First-principles data

the gas-phase dissociation SiMeF2 → SiMeF + F was studied in B2GP-PLYP-D3(BJ)//ωB97X-D3(BJ) (remark: not checked against measurements), where its BDE at 0 K equals 5.22 eV.
the gas-phase dissociation BCl2(SMe) → BCl2 + SMe was studied in B2GP-PLYP-D3(BJ)//ωB97X-D3(BJ) (remark: not checked against measurements), where its BDE at 0 K equals 4.39 eV.
Within B2GP-PLYP-D3(BJ)//ωB97X-D3(BJ), the SiOBr + Br channel of gas-phase SiOBr$_2$ dissociation (remark: not checked against measurements) is found to have a BDE at 0 K of 3.50 eV.
Within B2GP-PLYP-D3(BJ)//ωB97X-D3(BJ), symmetric cleavage of the isolated [CuBr]2 dimer into two neutral CuBr units (remark: not checked against measurements) is found to have a BDE at 0 K of 2.36 eV.
the gas-phase atomization of SF to S + F was studied in r2SCAN-D4//ωB97X-D3(BJ) (remark: not checked against measurements), where its BDE at 0 K equals 3.72 eV.
Within PBE0-D3(BJ)//ωB97X-D3(BJ), RuF2(NH2) → RuF2 + NH2 (gas phase) (remark: not checked against measurements; a ground state's spin is unsure) is found to have a BDE at 0 K of 2.07 eV.
Within B2GP-PLYP-D3(BJ)//ωB97X-D3(BJ), the gas-phase dissociation InH2Ph → InH2 + Ph (remark: not checked against measurements) is found to have a BDE at 0 K of 3.29 eV.
Within r2SCAN-D4//ωB97X-D3(BJ), the Si(GeH$_3$)F$_2$ + F channel of gas-phase Si(GeH$_3$)F$_3$ dissociation (remark: not checked against measurements) is found to have a BDE at 0 K of 6.66 eV.
Within B2GP-PLYP-D3(BJ)//ωB97X-D3(BJ), the separation of gas-phase Ge(SiH$_3$) into neutral Ge and SiH$_3$ fragments (remark: not checked against measurements; an atom's spin-orbit lowering may be too small) is found to have a BDE at 0 K of 2.35 eV.
the unimolecular decomposition of (CF$_3$)$_2$C=CH$_2$ to CF$_3$C(CF$_2$)CH$_2$ + F in the gas phase (parent molecule: hexafluoroisobutene) was studied in ωB97M-V//ωB97X-D3(BJ) (remark: not checked against measurements), where its BDE at 0 K equals 4.87 eV.
Within r2SCAN-D4//ωB97X-D3(BJ), the CF$_3$CFCF$_2$CF$_3$ + F channel of gas-phase C$_4$F$_{10}$ dissociation (parent molecule: decafluorobutane) (remark: not checked against measurements) is found to have a BDE at 0 K of 4.74 eV.
Within r2SCAN-D4//ωB97X-D3(BJ), the gas-phase dissociation SiH(OMe)3 → SiH(OMe)2 + OCH3 (remark: not checked against measurements) is found to have a BDE at 0 K of 4.86 eV.
Within r2SCAN-D4//ωB97X-D3(BJ), the gas-phase dissociation SiMe3(iPr) → SiMe3 + iPr (remark: not checked against measurements) is found to have a BDE at 0 K of 3.22 eV.
Within B2GP-PLYP-D3(BJ)//ωB97X-D3(BJ), the gas-phase dissociation P(iPr)Cl2 → PCl2 + iPr (remark: not checked against measurements) is found to have a BDE at 0 K of 2.76 eV.
Within ωB97M-V//ωB97X-D3(BJ), the gas-phase dissociation MgH(OMe) → Mg(OMe) + H (remark: not checked against measurements) is found to have a BDE at 0 K of 3.09 eV.
the gas-phase dissociation SiH2(NMe2) → SiH2 + NMe2 was studied in CCSD(T)//ωB97X-D3(BJ) (remark: not checked against measurements), where its BDE at 0 K equals 2.97 eV.
the gas-phase dissociation Cr(acac) → Cr + acac (acac: acetylacetonato) was studied in PBE0-D3(BJ)//ωB97X-D3(BJ) (remark: not checked against measurements), where its BDE at 0 K equals 3.31 eV.
the gas-phase dissociation HMe-amd → Me-amd + H (parent molecule: N,N'-dimethylacetamidine) was studied in CCSD(T)//ωB97X-D3(BJ) (remark: not checked against measurements), where its BDE at 0 K equals 4.04 eV.
Within CCSD(T)//ωB97X-D3(BJ), the gas-phase dissociation Nb(O)Me2 → Nb(O)Me + CH3 (remark: not checked against measurements; some of this molecule's thresholds have a large triples correction) is found to have a BDE at 0 K of 3.00 eV.
Within PBE0-D3(BJ)//ωB97X-D3(BJ), the ReCl$_4$ + Cl channel of gas-phase ReCl$_5$ dissociation (remark: not checked against measurements) is found to have a BDE at 0 K of 2.71 eV.
the gas-phase dissociation SnCp2 → SnCp + Cp was studied in ωB97M-V//ωB97X-D3(BJ) (remark: not checked against measurements), where its BDE at 0 K equals 2.72 eV.
the gas-phase dissociation IrH(PF3) → IrH + PF3 was studied in CCSD(T)//ωB97X-D3(BJ) (remark: not checked against measurements; includes a large, rough spin-orbit shift), where its BDE at 0 K equals 2.44 eV.
Within B2GP-PLYP-D3(BJ)//ωB97X-D3(BJ), the gas-phase dissociation GeCl3(OAc) → GeCl3 + OAc (remark: not checked against measurements) is found to have a BDE at 0 K of 3.79 eV.
the gas-phase dissociation IrI(CO)3 → IrI(CO)2 + CO was studied in CCSD(T)//ωB97X-D3(BJ) (remark: not checked against measurements), where its BDE at 0 K equals 1.51 eV.
Within PBE0-D3(BJ)//ωB97X-D3(BJ), the gas-phase dissociation C2F5I → CF3CFI + F (parent molecule: pentafluoroiodoethane) (remark: not checked against measurements) is found to have a BDE at 0 K of 4.70 eV.
the WS + Cl channel of gas-phase WSCl dissociation was studied in r2SCAN-D4//ωB97X-D3(BJ) (remark: not checked against measurements; a ground state's spin is unsure), where its BDE at 0 K equals 5.17 eV.
Within PBE0-D3(BJ)//ωB97X-D3(BJ), the gas-phase dissociation AsH2(NHMe) → AsH2 + NHMe (remark: not checked against measurements) is found to have a BDE at 0 K of 2.42 eV.
the gas-phase dissociation BBr3(NCMe) → BBr2(NCMe) + Br (NCMe: acetonitrile) was studied in CCSD(T)//ωB97X-D3(BJ) (remark: not checked against measurements), where its BDE at 0 K equals 3.01 eV.
Within B2GP-PLYP-D3(BJ)//ωB97X-D3(BJ), cleavage of the Al(NH$_2$)–NH$_2$ bond in gas-phase Al(NH$_2$)$_2$ (remark: not checked against measurements) is found to have a BDE at 0 K of 2.66 eV.
the gas-phase dissociation GeEtCl2 → GeEtCl + Cl was studied in CCSD(T)//ωB97X-D3(BJ) (remark: not checked against measurements), where its BDE at 0 K equals 2.63 eV.
Within ωB97M-V//ωB97X-D3(BJ), the gas-phase dissociation FeCp(CO) → FeCp + CO (remark: not checked against measurements; a ground state's spin is unsure) is found to have a BDE at 0 K of 1.68 eV.
Within B2GP-PLYP-D3(BJ)//ωB97X-D3(BJ), the gas-phase dissociation SiF3(SH) → SiF3 + SH (remark: not checked against measurements) is found to have a BDE at 0 K of 4.05 eV.